{"compound": "CsKSr2STe2", "space_group": "Cm", "method": "HSE", "remark": "doubtful: the cell and its end members may not have kept one structure", "formation energy referenced to the C2/m phases of Cs2Sr2STe2 and K2Sr2STe2 [meV atom⁻¹]": 13.83}